Computed values

Crystal & Space group & Functional & Remark & Result \\
\hline
Ba2La4Sb3O2 & I4/mmm & MACE-MPA-0 (machine-learned potential) & - & C$_{44}$ 20.22 GPa; Poisson's ratio (Voigt–Reuss–Hill average) 0.274; longitudinal acoustic velocity (polycrystalline average) 3.497 km/s; polycrystalline shear wave velocity 1.952 km/s; θ$_D$ from elastic constants 206.4 K \\
hexagonal BaAgSi & P6$_3$/mmc & PET-OMAD-S (machine-learned potential) & - & C$_{44}$ 20.10 GPa; Poisson's ratio (Voigt–Reuss–Hill average) 0.325; longitudinal acoustic velocity (polycrystalline average) 3.625 km/s; polycrystalline shear wave velocity 1.846 km/s; θ$_D$ from elastic constants 205.4 K \\
trigonal ZrNbCN & P3m1 & PET-OMat-S (machine-learned potential) & - & C$_{44}$ 91.13 GPa; Poisson's ratio (Voigt–Reuss–Hill average) 0.278 \\
CsCl-type SmRh & - & DFT (PBEsol) & - & C$_{44}$ 20.50 GPa; highest spin magnetic moment among all atomic sites 5.434 μB; Poisson's ratio (Voigt–Reuss–Hill average) 0.429; longitudinal acoustic velocity (polycrystalline average) 3.307 km/s; polycrystalline shear wave velocity 1.163 km/s; θ$_D$ from elastic constants 145.1 K \\
ZnBi2O6 & P-31m & MACE-MPA-0 (machine-learned potential) & - & C$_{44}$ 30.64 GPa; Poisson's ratio (Voigt–Reuss–Hill average) 0.370; longitudinal acoustic velocity (polycrystalline average) 4.319 km/s; polycrystalline shear wave velocity 1.961 km/s; θ$_D$ from elastic constants 276.3 K \\
ZnGa2Se2S2 & P-42m & SevenNet-l3i5 (machine-learned potential) & - & C$_{44}$ 31.41 GPa; Poisson's ratio (Voigt–Reuss–Hill average) 0.273; longitudinal acoustic velocity (polycrystalline average) 4.193 km/s; polycrystalline shear wave velocity 2.344 km/s; θ$_D$ from elastic constants 272.6 K \\
hexagonal Sc$_2$GeTe & P6$_3$/mmc & MACE-MPA-0 (machine-learned potential) & - & C$_{44}$ 57.21 GPa; Poisson's ratio (Voigt–Reuss–Hill average) 0.224; longitudinal acoustic velocity (polycrystalline average) 4.938 km/s; polycrystalline shear wave velocity 2.946 km/s; θ$_D$ from elastic constants 339.4 K \\
rhombohedral Co$_4$NiCu$_2$ & R3m & EAM (force field) & - & C$_{44}$ 54.87 GPa; Poisson's ratio (Voigt–Reuss–Hill average) 0.318; longitudinal acoustic velocity (polycrystalline average) 5.235 km/s; polycrystalline shear wave velocity 2.705 km/s; θ$_D$ from elastic constants 401.9 K \\
rhombohedral MgZr$_3$ & R-3m & EAM (force field) & - & C$_{44}$ 24.35 GPa; Poisson's ratio (Voigt–Reuss–Hill average) 0.350; longitudinal acoustic velocity (polycrystalline average) 4.780 km/s; polycrystalline shear wave velocity 2.296 km/s; θ$_D$ from elastic constants 271.4 K \\
trigonal strontium zincate (SrZnO$_2$) & P3$_1$21 & HSE06 hybrid DFT & - & C$_{44}$ 35.47 GPa; Poisson's ratio (Voigt–Reuss–Hill average) 0.346; longitudinal acoustic velocity (polycrystalline average) 5.384 km/s; polycrystalline shear wave velocity 2.610 km/s; θ$_D$ from elastic constants 352.2 K \\
rhombohedral Au$_3$Sn$_3$Bi & R-3 & SevenNet-l3i5 (machine-learned potential) & doubtful: it relaxed to a cell whose proportions differ from the given one's by over 8% & C$_{44}$ 7.35 GPa; Poisson's ratio (Voigt–Reuss–Hill average) 0.446; longitudinal acoustic velocity (polycrystalline average) 2.433 km/s; polycrystalline shear wave velocity 0.762 km/s; θ$_D$ from elastic constants 85.61 K \\
tetragonal B$_5$N$_2$P$_2$As & I-4m2 & PET-OMAD-S (machine-learned potential) & - & C$_{44}$ 180.7 GPa; Poisson's ratio (Voigt–Reuss–Hill average) 0.204; empirical Vickers hardness estimate 22.24 GPa \\
tetragonal NiAu$_2$In & I4/mmm & SevenNet-l3i5 (machine-learned potential) & - & C$_{44}$ 18.55 GPa; Poisson's ratio (Voigt–Reuss–Hill average) 0.441; longitudinal acoustic velocity (polycrystalline average) 3.391 km/s; polycrystalline shear wave velocity 1.100 km/s; θ$_D$ from elastic constants 144.2 K \\
tetragonal Y$_2$VAsO$_8$ & I-4m2 & DFT (PBEsol) & - & C$_{44}$ 53.84 GPa; Poisson's ratio (Voigt–Reuss–Hill average) 0.326; longitudinal acoustic velocity (polycrystalline average) 6.768 km/s; polycrystalline shear wave velocity 3.442 km/s; θ$_D$ from elastic constants 487.4 K \\
tetragonal BeSiP$_2$ & I-42d & r2SCAN meta-GGA & - & C$_{44}$ 92.52 GPa; Poisson's ratio (Voigt–Reuss–Hill average) 0.195; longitudinal acoustic velocity (polycrystalline average) 9.046 km/s; polycrystalline shear wave velocity 5.569 km/s; θ$_D$ from elastic constants 715.9 K \\
tetragonal RhCoNiAl$_3$ & P4mm & MACE-MPA-0 (machine-learned potential) & - & C$_{44}$ 117.0 GPa; Poisson's ratio (Voigt–Reuss–Hill average) 0.283; longitudinal acoustic velocity (polycrystalline average) 6.805 km/s; polycrystalline shear wave velocity 3.741 km/s; θ$_D$ from elastic constants 536.7 K \\